Simulation summary

glassy GeS2, reaction S-S + NH3 → S-NH2 + H-S of one molecule with one S-S bond, at one 2.06 Å bond picked as typical, with the attacked S bonded to 2 S, and the leaving S to 1 S and 1 Ge at an angle of 96° to the bond, before the molecule comes
functional: r2SCAN+rVV10
remark: a learned potential made the glass
net atomic charge on the attacked S (Bader): 0.02 e
Bader charge q(S) of the leaving atom: -0.35 e